DFT results

With r2SCAN ΔSCF on r2SCAN+rVV10 geometries, we obtain for a Mg atom (bonded to 3 O of the surface) of the adsorbed product of the step O-H* + O-Mg(C5H5)* → (O)2Mg* + CpH (earlier: MgCp2 binds at O-H and loses Cp as CpH) on hydroxylated α-Al<sub>2</sub>O<sub>3</sub>(0001) surface with 15.3 bridging OH groups per nm² (θ = 0.73 nm⁻²) (remark: not checked against measurements; the product may have lower forms) a Mg 2p3/2 core-level shift vs. Mg bonded to 10 C in gas-phase magnesocene of -2.70 eV, an initial-state part of the Mg 2p3/2 shift (relative to Mg bonded to 10 C in gaseous MgCp2) of -2.36 eV and a final-state (screening) part of the Mg 2p3/2 shift (relative to Mg bonded to 10 C in gaseous MgCp2) of -0.34 eV.
Calculations on a Mg atom (in C5H5Mg; bonded to 5 C, and to 2 Si of the surface) of the adsorbed product of the step MgCp2 → Mg(C5H5)* + C5H5* on p(2×2) asymmetric-dimer reconstruction of clean Si(100) (θ = 0.85 nm⁻²) with PBEsol ΔSCF on r2SCAN+rVV10 geometries (remark: not checked against measurements; the product may have lower forms) yield a Mg 2p3/2 core-level shift vs. Mg bonded to 10 C in gas-phase magnesocene of -1.53 eV.
Calculations on a Mg atom (bonded to 5 C, and to 2 Ni and Al of the surface) of adsorbed MgCp2 (with a ligand detached from its metal) on bare NiAl (110) substrate (θ = 1.08 nm⁻²) with r2SCAN ΔSCF on r2SCAN+rVV10 geometries (remark: not checked against measurements; partly dissociated, with a bond stretched by over 18%) yield a core-level Mg 2p3/2 binding-energy shift (relative to Mg bonded to 10 C in gaseous MgCp2, after adding the adsorbate-free surface's work function) of -1.42 eV, an initial-state part of the Mg 2p3/2 shift (relative to Mg bonded to 10 C in gaseous MgCp2, after adding the adsorbate-free surface's work function) of 1.08 eV and a final-state (screening) part of the Mg 2p3/2 shift (relative to Mg bonded to 10 C in gaseous MgCp2, after adding the adsorbate-free surface's work function) of -2.50 eV.